4H-silicon carbide, silicon-site phosphorus paired with carbon-site sulfur, 4H polytype, charge +1, on the Si site with 4 C at 1.88 to 1.89 Å and the C site with 4 Si at 1.88 to 1.90 Å, atom: C with 1 P at 1.81 Å and 3 Si at 1.89 to 1.91 Å, 1.8 Å from the defect
functional: r²SCAN
ground-state q_Bader(C): -2.49 e
change in C Bader charge relative to the perfect crystal: 0.24 e

hydroxylated α-Al2O3(0001), with 15.3 bridging OH per nm², C atom (in a molecule with no bond to the surface; bonded to 2 H, O and C; one of 4 alike) of intact adsorbed Si(OEt)4, coverage 0.73 per nm²
functional: r²SCAN on r²SCAN+rVV10 geometries
Bader atomic charge q(C) in the electronic ground state: 0.46 e
final-state Bader charge of C, including the core-hole charge: -0.59 e
adsorbate Bader electron gain in the core-hole state (overstates charge transfer): 0.07
CLS_max − CLS_min for C 1s over like atoms (initial state): 0.49 eV

Ru(0001)-(2×2) with 0.25 ML of O in hcp sites, C atom (bonded to 3 H and C; C-C 1.53 Å; one of 3 alike) of intact adsorbed Hf(NEtMe)4, θ = 0.57 nm⁻²
functional: r²SCAN on r²SCAN+rVV10 geometries
Bader atomic charge q(C) in the electronic ground state: -0.03 e
CLS_max − CLS_min for C 1s over like atoms (initial state): 0.16 eV

adsorbate-free Ir(111), C atom (bonded to 2 H, N and C; one of 4 alike) of intact adsorbed Hf(NEtMe)4, θ = 0.63 nm⁻²
functional: r²SCAN on r²SCAN+rVV10 geometries
remark: a charge-transfer final state, so the main line may lie higher
final-state Bader charge of C, including the core-hole charge: -0.73 e
adsorbate Bader electron gain in the core-hole state (overstates charge transfer): 0.53

0.5 ML O(3-fold hollow)/Mo(110)-(2×1), C atom (in C12H30HfN3; bonded to 3 H and C; one of 6 alike) of reacted Hf(NEt2)4 (split into C12H30HfN3 (on O) and C4H10N (on Mo)), θ = 0.55 nm⁻²
functional: r²SCAN on r²SCAN+rVV10 geometries
remark: other products may be lower
Bader atomic charge q(C) in the electronic ground state: 0.07 e
final-state Bader charge of C, including the core-hole charge: -1.09 e
adsorbate Bader electron gain in the core-hole state (overstates charge transfer): 0.36
CLS_max − CLS_min for C 1s over like atoms (initial state): 0.66 eV

clean (100) facet of the cubic polymorph of TaN (distorted structure), C atom (bonded to 3 H and C; one of 4 alike) of intact adsorbed SiH2(NEt2)2, θ = 0.65 nm⁻²
functional: r²SCAN on r²SCAN+rVV10 geometries
remark: the thin slab distorts; the surface is metastable, as it has a lower form; the hole is probably overscreened in this small cell
final-state Bader charge of C, including the core-hole charge: -1.17 e
adsorbate Bader electron gain in the core-hole state (overstates charge transfer): 0.64

bare Cu(111), C atom (in C8H24N4Ta; bonded to 3 H and N; one of 8 alike) of the adsorbed product of the step Ta(NMe2)5 → Ta(NMe2)4* + NMe2*, coverage 1.14 per nm²
functional: r²SCAN on r²SCAN+rVV10 geometries
remark: the product may have lower forms; the hole is probably overscreened in this small cell
final-state Bader charge of C, including the core-hole charge: -0.78 e
adsorbate Bader electron gain in the core-hole state (overstates charge transfer): 0.63

hydroxylated α-cristobalite SiO2(101) (single silanols, 4.9 OH/nm²), C atom (in C8H21HfN2S; bonded to 3 H and C; one of 4 alike) of the adsorbed product of the step O-Hf(NEt2)3* + H2S → O-Hf(NEt2)2(SH)* + HNEt2 (earlier: Hf(NEt2)4 binds at O-H and loses NEt2 as HNEt2), θ = 0.61 nm⁻²
functional: r²SCAN on r²SCAN+rVV10 geometries
remark: the product may have lower forms
Bader atomic charge q(C) in the electronic ground state: -0.03 e
final-state Bader charge of C, including the core-hole charge: -1.10 e
adsorbate Bader electron gain in the core-hole state (overstates charge transfer): 0.09
CLS_max − CLS_min for C 1s over like atoms (initial state): 0.36 eV

Si(100)-(2×1):F with F–Si–Si–F dimers, C atom (in C2H6N; bonded to 3 H and N; one of 2 alike) of reacted Ta(NMe2)5 (split into C8H24FN4Ta (with F from the slab, with no bond to the surface) and C2H6N (on Si)), θ = 0.85 nm⁻²
functional: r²SCAN on r²SCAN+rVV10 geometries
remark: other products may be lower
Bader atomic charge q(C) in the electronic ground state: 0.40 e
final-state Bader charge of C, including the core-hole charge: -0.76 e
adsorbate Bader electron gain in the core-hole state (overstates charge transfer): 0.15
CLS_max − CLS_min for C 1s over like atoms (initial state): 0.24 eV

aminated m-HfO2(001) with 3.8 bridging NH2/nm² and 3.8 bridging OH/nm², C atom (bonded to 3 H and C; C-C 1.48 Å) of intact adsorbed acetylacetone (enol), θ = 0.95 nm⁻²
functional: r²SCAN on r²SCAN+rVV10 geometries
remark: the surface is metastable, as it has a lower form; at best metastable, as a reacted form is lower
Bader atomic charge q(C) in the electronic ground state: 0.07 e
final-state Bader charge of C, including the core-hole charge: -1.10 e
adsorbate Bader electron gain in the core-hole state (overstates charge transfer): 0.09

trigonal divanadium nitride in P-31m, C at a vacancy trap on the N sublattice, most stable of the nonequivalent N vacancy sites, C neighboring 6 V
functional: r²SCAN
C Bader charge: -1.85 e
C Bader volume: 10.5 Å^3

hydroxylated anatase TiO2(001) at a terminal OH coverage of 4.7 nm⁻², C atom (in C6H16N2Ti; bonded to 3 H and N; 2.2 Å above the adsorbate-free surface's top heavy atom) of the adsorbed product of the step O-H* + O-Ti(NEtMe)3* → (O)2Ti(NEtMe)2* + HNEtMe (earlier: Ti(NEtMe)4 binds at O-H and loses NEtMe as HNEtMe), θ = 0.78 nm⁻²
functional: r²SCAN on r²SCAN+rVV10 geometries
remark: the real surface's full reconstruction is left out; the product may have lower forms
Bader atomic charge q(C) in the electronic ground state: 0.31 e
final-state Bader charge of C, including the core-hole charge: -0.76 e
adsorbate Bader electron gain in the core-hole state (overstates charge transfer): 0.14